Calculated properties

pristine α-Al₂O₃(0001), surface Al atom (bonded to 3 O, and to N of the adsorbate; 0.5 Å above the adsorbate-free surface's top heavy atom) beside the adsorbed product of the step Hf(NEtMe)4 → Hf(NEtMe)3* + NEtMe*, coverage = 0.73/nm2 by r2SCAN on r2SCAN+rVV10 geometries (remark: the product may have lower forms) => Bader charge of Al (ground state) 2.47 e, Bader charge of Al (with the core hole, counting its charge) 2.94 e
bare AlN(10-10), surface Al atom (bonded to 3 N, and to F of the adsorbate; 0.2 Å below the adsorbate-free surface's top heavy atom; one of 2 alike) beside intact adsorbed SiF4, coverage 1.08 per nm² by r2SCAN on r2SCAN+rVV10 geometries (remark: at best metastable, as a reacted form is lower) => Bader charge of Al (ground state) 2.38 e, Bader charge of Al (with the core hole, counting its charge) 2.65 e